Calculated properties

Q: What does PBE+U give for rhombohedral Ni$_6$YKO$_8$ (R$\bar{3}$)?
A: The E$_f$ is -1.37 eV per atom.

Q: What does DFT (r2SCAN) give for tetragonal MoTa$_4$Si$_3$ (I4/mcm)?
A: The mean atomic volume is 15.5 Å3/atom.

Task: estimate the r2SCAN+D3(BJ) result for monoclinic Ta$_5$S$_8$ (C2/m).
Answer: density of states within about 0.4 eV of the Fermi energy 0.316 states/eV per atom

Task: estimate the DFT (PBEsol) result for hexagonal VSi$_2$ (+0.5% (11$\bar{2}$0) biaxial strain).
Answer: density of states within about 0.2 eV of the Fermi energy 0.595 states/eV per atom, strain energy E$_s$ 0.961 meV per atom and average in-plane stress (σ$_{xx}$ + σ$_{yy}$)/2 (tensile > 0) 2.378 GPa

Q: What does SevenNet-0 (machine-learned potential) give for trigonal ordered ScSb$_{0.5}$As$_{0.25}$P$_{0.25}$ (P$\bar{3}$m1) (remark: without LO-TO splitting)?
A: The top zone-centre optical mode is 267 cm-1.

Q: What does DFT (r2SCAN) give for BaCdPCl (R3m)?
A: The E$_f$ is -1.36 eV per atom.

Task: estimate the PBE0@PBE result for KAsHf2O6 (Amm2) (at 9 GPa).
Answer: calculated lowest direct band-gap energy E$_{dir}$ 6.107 eV

Task: estimate the hybrid DFT (HSE06) result for CsKNaYCl6 (F-43m).
Answer: calculated lowest direct band-gap energy E$_{dir}$ 6.357 eV

Q: What does PET-OMat-S+D3(BJ) (machine-learned potential) give for trigonal ordered Ga$_{0.625}$Al$_{0.375}$Te$_{0.125}$Se$_{0.875}$ (P3m1) (-2.25% (0001) biaxial strain)?
A: The mean atomic volume is 24.3 Å3/atom.

Task: estimate the DFT (LDA) result for rhombohedral Ge$_2$MnTe$_4$ (R$\bar{3}$m).
Answer: magnetic moment 0.43 Bohr magnetons per atom

Task: estimate the DFT (PBEsol) result for tetragonal AlCuCoRu (P4mm) (remark: without LO-TO splitting).
Answer: top zone-centre optical mode 322 cm-1

Task: estimate the HSEsol+SOC result for B8 AlAs (-2% strain applied along the [0001] axis).
Answer: calculated bandgap 0.00 eV
Experimentally, unstrained AlAs (F-43m) has a band gap of 2.16 eV (298 K).

Task: estimate the DFT (PBEsol) result for orthorhombic HfY$_3$N$_4$ (Cmmm).
Answer: density of states within about 0.2 eV of the Fermi energy 0.139 states/eV per atom

Q: What does DFT (PBEsol) give for tetragonal NbYO$_4$ (I4$_1$/a) (-1% (001) biaxial strain)?
A: The harmonic average of the effective mass of holes over crystal directions is 1.885 m0, the median optical transition energy E$_{med}$ is 7.937 eV, the strain energy E$_s$ is 2.911 meV per atom and the average in-plane stress (σ$_{xx}$ + σ$_{yy}$)/2 (tensile > 0) is -3.581 GPa.

Q: What does r2SCAN+D3(BJ) give for triclinic C$_8$H$_6$F$_4$ (P$\bar{1}$)?
A: The mean atomic volume is 9.2 Å3/atom.

Q: What does HSE12s give for tetragonal Ir$_4$Mn$_5$ (I4/mmm) (pressure: 3 GPa) (remark: not the ground state; doubtful)?
A: The mean atomic volume is 15.1 Å3/atom.

Task: estimate the GW (G0W0 from PBEsol) result for Ga2Si2O7 (C2/m).
Answer: calculated lowest direct band-gap energy E$_{dir}$ 6.034 eV

Q: What does DFT (PBEsol) give for HfZrSbAs (P-3m1)?
A: The mean atomic volume is 21.4 Å3/atom.

Q: What does MACE-MPA-0 (machine-learned potential) give for monoclinic Pb$_2$CPNIBr (Pm)?
A: The bulk modulus K is 16 GPa.

Q: What does hybrid DFT (HSE06) give for orthorhombic ordered GaSb$_{0.5}$As$_{0.5}$ (Ima2) (remark: doubtful: a label or description may not fit the structure that was computed)?
A: The calculated bandgap is 0.56 eV.
Experimentally, GaSb0.5As0.5 (alloy, F-43m) has a band gap of 0.81 eV.

Task: estimate the DFT (PBEsol) result for NaLaCu2I6 (R-3) (remark: doubtful).
Answer: harmonic average of the effective mass of holes over crystal directions 1.048 m0

Q: What does DFT (LDA) give for trigonal CuPd$_2$Pt$_3$ (P$\bar{3}$m1)?
A: The mean atomic volume is 14.0 Å3/atom.

Q: What does hybrid DFT (HSE06) give for Pb5Ge3O8 (I4mm)?
A: The calculated bandgap is 1.65 eV.

Task: estimate the LAK result for tetragonal HfCs$_2$Br$_5$I (I4mm) (-1% (110) biaxial strain) (remark: doubtful).
Answer: electron effective mass m* 1.56 m0

Task: estimate the PET-MAD-S 1.6 (machine-learned potential) result for 4H-Ge (+3% strain applied along the [0001] axis).
Answer: strain energy E$_s$ 7.633 meV per atom and uniaxial tensile stress (negative in compression) 3.490 GPa

Q: What does MACE-MPA-0 (machine-learned potential) give for tetragonal PbGaRh$_2$Y (P4/nmm)?
A: The mean atomic volume is 20.5 Å3/atom.

Task: estimate the DFT (r2SCAN) result for orthorhombic CuAgS (Cmcm).
Answer: E$_f$ -0.19 eV per atom

Q: What does DFT (LDA) give for monoclinic HgPb$_2$Te$_2$Cl$_2$ (C2/m)?
A: The mean atomic volume is 28.3 Å3/atom.

Q: What does HSE12 give for monoclinic BaGeAs$_2$O$_8$ (C2/m) (+1.6% (001) biaxial strain)?
A: The calculated bandgap is 5.34 eV.

Task: estimate the PBE0 result for tetragonal CaC$_2$ (I4/mmm).
Answer: calculated bandgap 3.06 eV

Task: estimate the DFT (PBEsol) result for triclinic SrSbVO$_5$ (P$\bar{1}$) (-1% (100) biaxial strain).
Answer: calculated lowest direct band-gap energy E$_{dir}$ 2.203 eV

Q: What does PBEsol+DMFT give for cubic Fe$_2$BeSi (Fm$\bar{3}$m) (same cell size and shape as CoFe$_2$Si)?
A: The calculated bandgap is 0.00 eV.